First-principles data

At the PBEsol on r²SCAN geometries level, Co interstitial in a-In$_2$O$_3$ (charge -1, Fermi level at mid-gap, mean over cells' lowest sites) (remark: not checked against measurements; a learned potential made the glass; charge or spin leaves the guest in some cells) shows an E$_{sol}$ (ref. bulk Co) of 0.71 eV and a solution energy relative to a free Co atom of -5.11 eV.
According to harmonic transition-state theory on RPBE//rev-vdW-DF2, the reaction AlH(N(CH3)2)2* → Al(N(CH3)2)2* + H* on Al-terminated D023-ZrAl3(110) has a log10 of the forward rate coefficient in s⁻¹ at 200 °C of 10.4, a log10 of the forward rate coefficient in s⁻¹ at 300 °C of 11.0, a log10 of the forward rate coefficient in s⁻¹ at 400 °C of 11.4, a log10 of the reverse rate constant in s⁻¹ at 300 °C, per site at unit coverages of 11.3 and a common logarithm of the reaction probability per molecule striking the surface from the gas at 300 °C of 0.0.
According to DFT-r2SCAN, solute Sn atoms in niobium subnitride (Nb$_2$N) (P$\bar{3}$1m, no. 162) (rich limits set by the pure elements or spontaneous vacancies, ignoring other compounds) (remark: not checked against measurements; a lower, disordered structure isn't counted; this route is in doubt) has an equilibrium E$_a$ for interstitial diffusion from the ground-state site, Nb-rich of 6.04 eV and an equilibrium E$_a$ for interstitial diffusion from the ground-state site, N-rich of 7.62 eV.
At the PBEsol ΔSCF on HSE06 geometries level, a C atom (bonded to 1 C at 1.58 Å and 3 Si at 1.91 to 1.93 Å; bonded to the added C; 2.1 Å into the 4H-SiC from the interface) at C on Si's site (charge 0; 0.9 Å into the 4H-SiC from the interface) in a stack of nitrided SiO2 on 4H-SiC(11-20) (remark: atoms' shifts narrowly missed their lab check; one small model of the interface) shows a C 1s CLS vs. the mean BE inside defect-free 4H-SiC of 0.58 eV, a C 1s core-level shift in the initial-state approximation, relative to the average for atoms inside the 4H-SiC in the absence of the defect of 0.46 eV and a final-state contribution to the C 1s core-level shift relative to the mean line inside defect-free 4H-SiC of 0.12 eV.
At the LAK + Landauer transport level, Zn substituting for Al at the Σ5 (310)[001] symmetric tilt grain boundary in L12 Al$_3$Sc (1.89 solute atoms per nm²) (remark: the same calculation in r2SCAN missed its lab check on pure metals' clean boundaries; may not be converged) shows a ΔRA relative to the clean boundary of 0.070 fΩ m², a resistance-area product of 1.88 fΩ m², a mean electron reflection probability of 52.0 % and a G/A (Landauer) of 0.2768 ×10¹⁵ S/m².
According to r²SCAN+rVV10, WS2 (P63/mmc) (2H polytype, in shear on (0001) along [2-1-10], other stresses relaxed) has a gap between the layers (at 0% shear strain) of 3.117 Å, a gap between the layers (at 1.4% shear strain) of 3.120 Å, a gap between the layers (at 3.5% shear strain) of 3.135 Å, a gap between the layers (at 5.2% shear strain) of 3.154 Å, a gap between the layers (at 6.1% shear strain) of 3.166 Å and a gap between the layers (at 7% shear strain) of 3.181 Å.
At the ωB97M-V/SMD//B3LYP-D4 with 12 explicit outer waters level, the water-solvated [Ge(C$_4$H$_4$O$_6$)(H$_2$O)] complex (trigonal pyramidal, singlet, ligand bound by 1 alcohol O and 1 carboxyl O, protonated at alcohol O and carboxyl O; ligand, in any protonation state: L-tartrate) shows a total outer-water charge (IAO) of 0.09 e.
At the DFT-HSE06 level, a vacancy of Si next to interstitial Li in diamond cubic Si (Fd-3m) (in its lowest form at each charge) (remark: the spin is unsure) shows a hydrostatic strain-induced shift in formation energy for charge state q = +1 at ΔV/V = +1.5%, with E$_F$ at the valence band maximum of -59 meV, a change in defect formation energy at +2% biaxial strain in the (001) plane, most favorable orientation, charge state +1, Fermi level at the VBM of -1 meV and a ΔE$_{form}$ (+1% strain, uniaxial stress ∥ [110], q = +1, E$_F$ at VBM, most stable orientation) of -24 meV.